InGaZnO4 in a low-density amorphous state at 5.24 g/cm³, In atom (neighbours O at 2.02, 2.16, 2.20 and 2.38 Å; nearest metal In at 3.11 Å; 2.03 Å from the defect) with the most spin in its sphere at an O vacancy (charge +1; the missing O was bonded to 3 In and 1 Zn; nearest metals In at 1.6 Å, In at 2.0 Å, In at 2.8 Å, Zn at 2.8 Å and Zn at 3.3 Å)
functional: HSE06 on r2SCAN geometries
remark: not checked against measurements; a learned potential made the glass; this method's Ga and In couplings were 30 to 70% too small in two measured radicals; the isotropic part lacks core polarization; this form is never the stable one in HSE06
isotropic ¹¹⁵In HFCC: 2002 MHz
¹¹⁵In HFCC (smallest-magnitude principal component): 1930 MHz
middle eigenvalue of the In-115 hyperfine matrix (ordered by magnitude): 1933 MHz
largest-magnitude principal value of the ¹¹⁵In hyperfine tensor: 2142 MHz

amorphous Si3N4 surface with 4.3 NH2 nm⁻² and 4.3 NH nm⁻², reaction [C6H4N3]* + Ru(tmm)(CO)3 → [C6H4N3]Ru(tmm)(CO)2* + CO (Ru(tmm)(CO)3 = tricarbonyl(trimethylenemethane)ruthenium) at a full inhibitor layer of benzotriazole (bound by benzotriazole + NH2* → C6H4N3* + NH3; 3.4 per nm²), less one molecule per cell,, 1.16 nm² surface unit cell, gas-phase pressure of 10 Pa
functional: transition-state theory on HSE06-D3(BJ)//r2SCAN+rVV10
remark: not checked against measurements; from a constrained structure, not a true saddle; its edge-sharing tetrahedra may be unusually reactive; one patch of a glass that a learned potential made; the slab has a lower form; with estimated vibrations
log10 of net reaction events per site per second at 150 °C, disregarding competing reactions: -16.5
log10 of net reaction events per site per second at 250 °C, disregarding competing reactions: -13.4
log10 of net reaction events per site per second at 350 °C, disregarding competing reactions: -11.3

a free-standing (111) film of 5 cation layers cut from polar orthorhombic (Pca21) ZrO2, polar axis c, at +3% biaxial strain, with 1 × (OH⁻ added on the positive face and H⁺ added on the negative face) per 49 Å² cell
functional: r2SCAN+rVV10
remark: not checked against measurements
interlayer relaxation between cation layers 1 and 2 relative to the bulk (numbered from the positive polar surface): -0.3 %
interlayer relaxation between cation layers 2 and 3 relative to the bulk (numbered from the positive polar surface): -0.1 %
interlayer relaxation between cation layers 3 and 4 relative to the bulk (numbered from the positive polar surface): 0.1 %
interlayer relaxation between cation layers 4 and 5 relative to the bulk (numbered from the positive polar surface): -0.4 %

Si dangling bond bonded to two C atoms and one N atom near the interface between nitrided SiO2 and 4H-SiC(11-20), 0.6 Å into the 4H-SiC from interface 1, total charge 0, reaction: Si• + HCl → Si-Cl + H
functional: RPBE + transition-state theory with a kT/h prefactor
remark: one path at one site in one model; the products have a lower arrangement; not checked against measurements
decadic logarithm of the ZPVE-corrected rate constant of the reverse reaction in s⁻¹ at 125 °C: 6.2
decadic logarithm of the ZPVE-corrected rate constant of the reverse reaction in s⁻¹ at 400 °C: 9.2

Ti3O5 in C2/m, #12
functional: RPBE//rev-vdW-DF2
remark: not checked against measurements
ΔfH at T = 298 K, harmonic, referenced to Ti(s) + O2(g) at p(O2) = 1 bar: -2.751 eV atom⁻¹

monoclinic HfO2 in P21/c, #14, W in an interstitial position (W_i), charge -1, spin 1/2, about C1 symmetry, nucleus: Hf with 7 O at 2.07 to 2.24 Å, 2.88 Å from the atom with the most spin
functional: DD-PBE0 on HSE06 geometries
remark: hardly checked against measurements for such a metal; the isotropic part lacks core polarization
Hf-177 isotropic HFCC: -7.10 MHz
¹⁷⁷Hf dipolar HFC A_dip (A∥ = A_iso + 2A_dip): -0.67 MHz

rock-salt MgO with 2 Be for Mg in 16 formula units, one quasi-random cell, (111) film clamped to the lattice of VN, space group P1, pseudocubic axes a ≤ b ≤ c
functional: LDA
remark: not checked against measurements; includes local shifts around the defects
polar displacement parallel to a averaged over magnesium sites: 0.006 angstrom
average polar displacement of Mg along b: 0.022 angstrom
average polar displacement of Mg along c: 0.021 angstrom
ionic polarisation (point-charge model, formal valences): 16.1 μC cm⁻²

amorphous In-Zn oxide (In:Zn = 1:5), O atom (bonded to 4 Zn at 1.91 to 2.06 Å), defect-free, quenched sample 2
functional: r2SCAN with semicore states
remark: such values missed their lab check; a learned potential made the glass
nuclear quadrupole coupling constant C_Q of ¹⁷O: -2.00 MHz

third transition state in the aqueous cleavage of the Si-O bond of Si(OH)F2-OSiH3 (a cluster model of SiO2) by water (helped by HF), 3 further explicit waters, etchant at 1 mol/L, associative path; at this point: H transfer
functional: ωB97M-V/SMD//B3LYP-D4
Wiberg bond order between the central Si and the leaving O: 0.44
intrinsic atomic orbital partial charge on the central silicon atom: 1.97 e
IAO charge on the leaving O: -0.91 e

isolated neutral N–Ca diatomic system, lowest-energy electronic solution found, vs. two non-interacting atoms
functional: scalar-relativistic LDA
remark: not checked against measurements
two-body interaction energy at 0.9 Å separation: 36.91 eV
two-body interaction energy at 1 Å separation: 20.41 eV
two-body interaction energy at 1.1 Å separation: 11.14 eV
two-body interaction energy at 1.2 Å separation: 5.784 eV
two-body interaction energy at 1.3 Å separation: 2.502 eV
two-body interaction energy at 1.4 Å separation: 0.342 eV

bare Mo(110) slab, C atom (in C5H13O2Si; bonded to 2 H and 2 C) of reacted Si(nPr)(OMe)3 (split into C5H13O2Si (on Mo) and CH3O (on Mo)), at a coverage of 0.65/nm²
functional: RPBE ΔSCF on r2SCAN+rVV10 geometries
remark: its lab check passed, but had no case like this; other products may be lower
C 1s core-level binding energy (CLBE, Fermi-level reference, aligned to one measured peak): 285.06 eV

gas-phase reaction SiCl3CH3 → SiCl2CH2 + HCl
functional: ωB97M-V//PBE0-D3(BJ)
molar enthalpy of reaction at 298 K: 345.3 kJ mol⁻¹

amorphous organosilicate dielectric (SiCOH) averaging 0.67 methyl groups per silicon atom (simulated as Si27C18O45H54), one He atom, at the migration bottleneck of one model cell, inside a ring containing 13 Si and 13 O, centre 1.48 Å from the nearest atom of the guest-free glass, minimum guest–host distance 2.21 Å (He–H)
functional: transition-state theory on r2SCAN+rVV10
remark: not checked against measurements; the glass is a bond-switching model; uncertain by an order of magnitude or more; a real film may be far more permeable
log10 of that cell's dilute-gas permeability in mol/(m s Pa) at 25 °C: -15.4
log10 of that cell's dilute-gas permeability in mol/(m s Pa) at 200 °C: -14.3
log10 of that cell's dilute-gas permeability in mol/(m s Pa) at 400 °C: -13.7

Si dangling bond (backed by one Ge, one O and one Si) with Al in place of the Si near the interface of HfO2/SiO2 on Si0.75Ge0.25(001) strained to Si, interface 1 (upper (001) face of Si0.75Ge0.25 under SiO2), 0.6 Å into Si0.75Ge0.25
functional: HISS
remark: one site in one model; a hybrid's energy for a metal is a doubtful reference; not checked against measurements
passivation reaction energy (negative if exothermic) exchanging atoms with fcc Al and Si (Fermi level at mid-gap of Si0.75Ge0.25): -1.08 eV

gas-phase proton-transfer reaction AlH(CH3)2 + CH3OH → AlH(CH3O)(CH3) + CH4
functional: CCSD(T)//ωB97X-D3(BJ)
remark: the same calculation in ωB97M-V missed its lab check on activation energies
H(TS) − H(separated reactants) at 298 K on the singlet (S = 0) surface: -19.5 kJ mol⁻¹

isolated neutral Li–Nb diatomic system, lowest-energy electronic solution found, vs. two non-interacting atoms
functional: scalar-relativistic ωB97M-V
remark: not checked against measurements
two-body interaction energy at 0.35 Å separation: 780.4 eV
two-body interaction energy at 0.4 Å separation: 559.3 eV
two-body interaction energy at 0.45 Å separation: 406.6 eV
two-body interaction energy at 0.5 Å separation: 300.4 eV
two-body interaction energy at 0.6 Å separation: 172.9 eV
two-body interaction energy at 0.7 Å separation: 105.8 eV

MoIr3 in P63/mmc, (11-20) top surface, current along [0001], single crystal with fully diffuse surfaces
functional: r2SCAN + a Boltzmann size-effect model
remark: not checked against measurements; its bulk resistivity comes from a calculation that missed its lab check
295 K resistivity of a 5 nm-thick film: 20.3 μΩ cm
295 K resistivity of a 10 nm-thick film: 17.4 μΩ cm
295 K resistivity of a 20 nm-thick film: 15.9 μΩ cm

N_O in amorphous In-Zn oxide (In:Zn = 5:1), O site, originally CN = 3 with r(O–In) = 2.04, 2.07, 2.11 Å, EC − EF = 0, w.r.t. ½N2 and ½O2
functional: r2SCAN
remark: a learned potential made the glass; not checked against measurements, and a related check on crystals missed; a single hole may be bound too weakly; one site in one model
formation energy in charge state 0: 4.67 eV

Al0.83Sc0.17N in the NaCl (B1) structure containing 2.08% lanthanum on the metal sites, unstressed, disorder represented by a single Al39Sc8LaN48 quasirandom cell
functional: HSE06 on r2SCAN+rVV10 geometries
remark: the same calculation in r2SCAN+rVV10 missed its lab check
total energy relative to the wurtzite structure: 271.5 meV per formula unit

surface-bound O atom on Al-terminated RuAl(100)
functional: rev-vdW-DF2
smallest bond length between O of the adsorbate and Al of the surface: 1.78 angstrom

amorphous In3GaZn2O8 with an amorphous HfO2 overlayer, added N atom (bonded to 1 H at 1.01 Å, 1 O at 1.43 Å, 1 Zn at 1.94 Å and 1 In at 2.12 Å; 2.0 Å into the amorphous In3GaZn2O8 from the interface) at N on O's site with added H (charge +2; 1.6 Å into the amorphous In3GaZn2O8 from the interface) in a stack
functional: HSE06
remark: one small model of the interface; includes a wider rearrangement of the stack; a lower structure may be missing
q_IAO(N) in the ground state: -0.63 e

bilayer of WSSe (Se-W-S from the bottom) on WSSe (S-W-Se from the bottom) in AbA CbC stacking, atomic planes listed from the bottom, A/B/C for anions and a/b/c for cations
functional: r2SCAN+rVV10
remark: not checked against measurements
absolute Γ-point VBM position (referenced to the vacuum above): -5.868 eV
proportion of the valence-band-edge state localised in layer 1 from the bottom: 50 %
proportion of the valence-band-edge state localised in layer 2 from the bottom: 50 %
conduction band minimum at 0.55 of the way along Γ–K relative to the top vacuum level: -4.209 eV
proportion of the conduction-band-edge state localised in layer 1 from the bottom: 50 %
proportion of the conduction-band-edge state localised in layer 2 from the bottom: 50 %

6-atom In cluster on Si(100)-(2×1):H with one H on each dimer atom, unreacted adsorbed state
functional: HSE06+D3(BJ)//r2SCAN+rVV10
remark: the same calculation in r2SCAN+rVV10 missed its lab check; a larger cell may hold a lower, longer shape; rests on an intact structure that is metastable against reacting with the surface; the program warned about an electronic state; the flat form isn't level
energy of the heaped or upright form less the flat-lying form: -0.74 eV

bare NiSi(010), in the setting Pnma, whose b is the shortest axis, Cl atom (bonded to Ta; Cl-Ta 2.27 Å) of intact adsorbed TaCl5, coverage 0.89 per nm²
functional: r2SCAN+rVV10
remark: the thin slab distorts; the surface is metastable, as it has a lower form; at best metastable, as a reacted form is lower
vertical distance above the highest heavy atom of the adsorbate-free surface: 3.1 angstrom

tetragonal (P42/nmc) phase of ZrO2 doped with Ca on 3.12% of cation sites, with 1.56% of the O sites vacant for charge compensation, on a (001) polar-phase template at 0% epitaxial strain, in its own energetically favored orientation, one Zr31CaO63 quasirandom configuration
functional: LDA
remark: not checked against measurements
mean electronic dielectric constant: 5.47

β-SiC, Gd replacing Si (Gd_Si), charge state -1, free-carrier scattering neglected, defect concentration 1 × 10²⁰ cm⁻³, T = 300 K, RTA
functional: HSE06 (partly with r2SCAN force constants) + T-matrix and Boltzmann transport
remark: the same calculation in r2SCAN missed its lab check on dopants that give free carriers; the defect's scattering is probably a little low; from a small supercell, whose images affect the defect strongly
frequency below which phonons carry 50% of the heat: 6.1 THz
cutoff phonon mean free path for 50% accumulation of κ_lat: 86 nm

gaseous GeCl2(OEt), name: dichloro(ethoxo)germanium
functional: ωB97M-V//ωB97X-D3(BJ)
Cl 3p character of the excess-electron orbital in the relaxed anion: 36 %
Ge 4s character of the excess-electron orbital in the relaxed anion: 28 %
Ge 4p character of the excess-electron orbital in the relaxed anion: 26 %
O 2p character of the excess-electron orbital in the relaxed anion: 4 %
√⟨r²⟩ of the excess-electron orbital at the anion's equilibrium structure: 2.1 angstrom

a vacancy of O at the 180° domain wall on (11-20) in wurtzite ZnO, the armchair inversion boundary, charge +2, one defect per 116 Å² of wall
functional: PBEsol on r2SCAN+rVV10 geometries
remark: not checked against measurements; uncorrected for its images' field, which can attract the wall
defect binding energy at the domain wall, where positive values favour binding: 0.171 eV
abs(ΔE) between the two domains: 0.000 eV

non-crystalline In–Ga–Zn oxide with [In]:[Ga]:[Zn] = 2:2:1, Zn atom (bonded to 4 O at 1.92 to 2.12 Å), quenched structure 3, no defects
functional: r2SCAN with semicore states
remark: such values missed their lab check; a learned potential made the glass; the sign means little, as η is near 1
C_Q (e²qQ/h) of ⁶⁷Zn: 24.1 MHz

amorphous Al2O3 with 7.2 OH per nm², reaction [C5H7O2]* + AlMe2(OiPr) → Me* + [C5H7O2]AlMe(OiPr)* (AlMe2(OiPr) = isopropoxodimethylaluminium) at a full inhibitor layer of acetylacetone (enol) (bound by Hacac + OH* → C5H7O2* + H2O; 3.6 per nm²), less one molecule per cell,, 1.11 nm² cell, gas at 10 Pa
functional: transition-state theory on ωB97M-V//r2SCAN+rVV10
remark: not checked against measurements; a higher saddle may lie on the way; one patch of a glass that a learned potential made; the slab has a lower form; with estimated vibrations
log10 of the rate constant from the adsorbed state in s⁻¹ at 250 °C: -0.1

hydrolysis of the Ta–O bond in the Ta2O5 cluster model TaO(OH)2-OTaO(OH)2 by H2O in aqueous solution, pure-water hydrolysis, 3 explicit water molecules added
functional: ωB97M-V/C-PCM//B3LYP-D4
remark: this method missed its lab check; includes the metal's uptake of water; the metal may hold too few waters; forms with a further bridge, which can be much lower, were left out
Gibbs free energy of the reactant complex relative to the separated reactants at 25 °C: -102.0 kJ mol⁻¹
transition-state Gibbs energy with respect to the separated reactants (Ta–O scission, 25 °C): -11.8 kJ mol⁻¹
free energy of the product complex with respect to the isolated reactants at 25 °C: -86.3 kJ mol⁻¹

step in which adsorbed Al(C2H5)2 and adsorbed Ta(CH3)3Cl2 react to give adsorbed Al(C2H5)2Cl and adsorbed Ta(CH3)3Cl on Al-terminated Al3Ta(110)
functional: RPBE//rev-vdW-DF2
remark: this method puts whole depositions too far uphill; an adsorbed state has a lower form, perhaps behind a barrier
reaction energy for separately adsorbed reactants and products: -1.28 eV